MACE-MPA-0+D3(BJ) (machine-learned potential) run on scandium oxysulfide (space group No. 164), -1.5% biaxial strain in the (0001) plane finished: energy relative to the unstrained structure = 5.056 meV per atom, ⟨σ_∥⟩ (tension positive) = -4.100 GPa
MACE-MPA-0 (machine-learned potential) run on Rb2CaCd2Te4 (space group C2/m) (remark: without LO-TO splitting) finished: ω_max(Γ) = 164 cm-1
MACE-MPA-0 (machine-learned potential) run on K₂InGaS₄ (space group No. 82) (remark: without LO-TO splitting) finished: ω_max(Γ) = 326 cm-1
HSE06 run on PdAg₃N (space group No. 221) finished: Poisson's ratio ν_H in the Hill approximation = 0.335, longitudinal sound speed in the polycrystalline material = 4.200 km/s, transverse elastic wave velocity in the polycrystal = 2.091 km/s, θ_D from the mean sound velocity = 280.8 K
PBEsol run on CaLu₂O₄ (space group No. 63) finished: transverse elastic wave velocity in the polycrystal = 2.852 km/s, θ_D from the mean sound velocity = 401.7 K
SevenNet-l3i5 (machine-learned potential) run on Ru₂CuAl₃ (space group No. 123) finished: ΔH_f = -0.62 eV/atom
PBEsol run on MgZn₂Se₃ (space group No. 164) finished: single-crystal elastic constant C44 = 40.77 GPa, Poisson's ratio ν_H in the Hill approximation = 0.273, longitudinal sound speed in the polycrystalline material = 4.767 km/s, transverse elastic wave velocity in the polycrystal = 2.663 km/s, θ_D from the mean sound velocity = 330.8 K
vdW-DF3-opt1 run on LaCuPt₂Zn₂ (space group No. 66) finished: V/N = 17.2 A^3/atom